Simulation summary

At the rev-vdW-DF2 on r²SCAN+rVV10 geometries level, one Br atom on free-standing pristine monolayer 1H-MoS2 (remark: r2SCAN+rVV10 missed the one such barrier measured; bonds of the sheet break open; new bonds form within the sheet; the top may be in a higher spin state; partly strain, at r2SCAN+rVV10's lattice constant) shows an energy relative to the free atom (at the transition state for passing through) of 7.45 eV and an energy relative to ½ Br2 (at the transition state for passing through) of 8.69 eV.
According to r²SCAN+rVV10, one Si atom on free-standing graphene with a four-atom hole (one C and its three neighbours) (remark: not checked against measurements; roughly relaxed, and needn't be a minimum or a saddle) has an energy relative to the free atom (held at the neck of the widest channel) of 0.14 eV.
According to HSE06-D3(BJ) on r²SCAN+rVV10 geometries, one Br atom on suspended monolayer hexagonal BN with a tetravacancy of one N and its three bonded neighbours (remark: r2SCAN+rVV10 missed the one such barrier measured; bonds of the sheet break open; the top is no saddle, but the path's highest minimum; partly strain, at r2SCAN+rVV10's lattice constant) has an energy relative to the free atom (at the transition state for passing through) of -2.25 eV, an energy relative to ½ Br2 (at the transition state for passing through) of -1.10 eV and an energy relative to an adatom on the pristine sheet (at the transition state for passing through) of -1.82 eV.
At the RPBE-D3(0) on r²SCAN+rVV10 geometries level, a single B atom on a pristine freestanding 1H-WS2 monolayer (remark: r2SCAN+rVV10 missed the one such barrier measured; bonds of the sheet break open; partly strain, at r2SCAN+rVV10's lattice constant) shows an energy relative to the free atom (at the transition state for passing through) of -1.46 eV.